Simulation summary

Crystal & Case & Theory & Mean bond distance of the stretching bonds [angstrom] \\
\hline
α-cristobalite SiO2(101) with 4.9 single silanols per nm² & band of the symmetric C-H stretch of CH3 bonded to Si (3 modes per cell) at the reacting site before the step O-SiMe3* + WF6 → O-WF5* + SiMe3F (earlier: SiMe3(NMe2) binds at O-H and loses NMe2 as HNMe2), 1.6 nm² cell & DFT-PBEsol & 1.104 \\